Simulation summary

θ-CuAl2 (112)[1-10] STGB with interstitial C, A = 0.83 nm² per solute | r2SCAN meta-GGA (remark: not checked against measurements) | segregation energy for the energetically preferred site, interstitial solute in bulk CuAl2 as reference (negative = stable segregation) -0.30 eV